Calculations on LaAg5 in F-43m with hybrid DFT (HSE06) yield a bulk modulus of 75 GPa.
With PET-MAD-S 1.6 (machine-learned potential), we obtain for Ga4Cu2YCa in Amm2 a bulk modulus of 76 GPa.
With PET-OMat-S (machine-learned potential), we obtain for Pt5NiZn4 in P4/mmm a bulk modulus of 178 GPa.
Calculations on GdKSe2 in R-3m with MACE-MPA-0 (machine-learned potential) yield a bulk modulus of 32 GPa.